Simulation summary

DFT (PBEsol) gives Fe<sub>6</sub>Si in R-3m (spin-restricted) a mean atomic volume of 10.2 A^3/atom.
PET-OMat-S (machine-learned potential) gives FeNi<sub>2</sub>Te<sub>4</sub> in C2/m (biaxially strained by -0.5% in the (100) plane) a mean atomic volume of 20.0 A^3/atom.
DFT (PBEsol) gives LaZrNO2 in Imma a mean atomic volume of 13.9 A^3/atom.
PET-OMat-S (machine-learned potential) predicts that TiMo3 in Immm has a mean atomic volume of 15.7 A^3/atom.